Sn₃Cd₃Se₂Te₄ [C2/m] / PET-MAD-S 1.6 (machine-learned potential) (remark: without LO-TO splitting) / top zone-centre optical mode: 134 cm-1
ZnMg₃O₄ [C2/m], (100) plane strained biaxially by -0.75% / DFT-HSE06 / calculated band gap: 5.2 eV
NiCoZr₂ [P2₁/m], (001) plane strained biaxially by +1% / EAM (force field) (remark: doubtful: it relaxed to a cell whose proportions differ from the given one's by over 8%) / lowest zone-centre optic mode frequency (negative when imaginary): 34.63 cm-1
Ga2AlNP2 [Imm2] / revPBE0 / calculated band gap: 1.9 eV
InLuKCsCl₆ [R3], lattice parameters set to CsKScInCl₆ values / DFT-r2SCAN / lowest zone-centre optic mode frequency (negative when imaginary): 40.03 cm-1 / average ε_∞: 3.016 / polarization-averaged long-wavelength refractive index: 1.737 / double refraction (n_e − n_o): -0.028
wurtzite MgO [P6₃mc] / mBJ / calculated band gap: 5.8 eV; vs experiment: MgO (Fm-3m): band gap 7.7 eV (direct, optical)
TiMn2S6 [P-3m1] / rVV10 (remark: without LO-TO splitting) / top zone-centre optical mode: 375 cm-1
Cs2AgTlCl5F [I4mm] / DFT-PBEsol / maximum zone-centre phonon frequency ω_max of the modelled cell: 313.5 cm-1
α-As₂Se₃, (010) plane strained biaxially by +1.5% / HSE06+D3(BJ) / calculated E_g (direct): 2.297 eV; vs experiment: unstrained As2Se3 (phase not stated): smallest direct gap 2.0 eV (single crystal, 300 K, optical absorption)
zinc-blende SnGe / DFT-HSE06 / atomic volume: 29 A^3/atom
B₄N₃P [Pm] / DFT-HSE06 / calculated E_g (direct): 2.509 eV / hole eff. mass (directional harmonic avg.): 0.302 m₀
Ag₅NaPo₂F₂ [I4/mmm] / HLE17 / DOS within ~0.4 eV of E_F: 0.086 states/eV per atom